Computed values

According to r²SCANh, Ag16B15NO32 (P1) has a formation energy of -1.52 eV per atom.
According to HSE06, as a correction to r²SCAN+rVV10, Sn2CdHgLi4S8(001) surface (P1, triclinic) (remark: about 0.5 eV less on a face of like energy) has an electron affinity by HSE06 of 4.36 eV.